Simulation summary

Within RPBE//rev-vdW-DF2, the conversion of adsorbed H2O and adsorbed iodine into adsorbed HI and adsorbed OH on Mo(321) is found to have a ΔE‡ from the separately adsorbed reactants of 1.11 eV. Within RPBE//rev-vdW-DF2, the reaction CNC(CH3)NC* + O* → CNC(CH2)NC* + OH* on Rh(111) is found to have a ΔE‡ from the separately adsorbed reactants of 1.88 eV. the reaction RuCl2(CO)3* + Zn* → RuCl(CO)3* + ZnCl* on Ru(0001) was studied in rev-vdW-DF2 (remark: this method missed its lab check; only an estimate, as no saddle converged), where its ΔE‡ from the separately adsorbed reactants equals 0.44 eV. the reaction cyclo[CH(O)CHCH2CHCHCH]* + O* → cyclo[CCH(O)CHCH2CHCH]* + OH* on Ir(211) was studied in RPBE//rev-vdW-DF2, where its ΔE‡ from the separately adsorbed reactants equals 1.55 eV.